compound & symmetry & case & theory & result \\
\hline
ScIrZn2 & I4/mmm & - & PET-OMAD-S (machine-learned potential) & lowest q = 0 optical phonon frequency ν_opt (minus sign if imaginary) 136.7 cm-1 \\
Ca3CoC4 & C2/m & - & DFT (PBEsol) & lowest q = 0 optical phonon frequency ν_opt (minus sign if imaginary) 79.64 cm-1 \\
aluminum orthovanadate (AlVO4) & F-43m & - & DFT-LDA & lowest q = 0 optical phonon frequency ν_opt (minus sign if imaginary) -54.10 cm-1 \\
AgCsF6Pt & P312 & - & DFT (PBEsol) & lowest q = 0 optical phonon frequency ν_opt (minus sign if imaginary) 32.68 cm-1; one-third of the trace of the high-frequency dielectric tensor 2.441; directionally averaged long-wavelength refractive index 1.562; double refraction (n_e − n_o) -0.139 \\
C6Mo3Si2Ti & P3m1 & +1.5% uniaxial deformation along [0001], cell otherwise fixed & r2SCAN meta-GGA & lowest q = 0 optical phonon frequency ν_opt (minus sign if imaginary) 50.92 cm-1 \\
LaGaSe2 & P21 & at 2 GPa & HSE06 hybrid DFT & lowest q = 0 optical phonon frequency ν_opt (minus sign if imaginary) 45.01 cm-1 \\
MgAl2Se4 & I-42m & - & r²SCAN+D3(BJ) & lowest q = 0 optical phonon frequency ν_opt (minus sign if imaginary) 94.22 cm-1; isotropic average of the lattice thermal conductivity tensor at 300 K 12.89 W m-1 K-1; in-plane (⊥ c) lattice thermal conductivity at 300 K 15.66 W m-1 K-1; κ_L along the c axis at 300 K 7.355 W m-1 K-1; lattice thermal conductivity (κ_xx + κ_yy + κ_zz)/3 at 300 K with one isotope per element 13.68 W m-1 K-1 \\
B1 cadmium(II) sulfide & - & biaxially strained by +0.5% in the (110) plane & DFT (PBEsol) & lowest q = 0 optical phonon frequency ν_opt (minus sign if imaginary) 132.4 cm-1 \\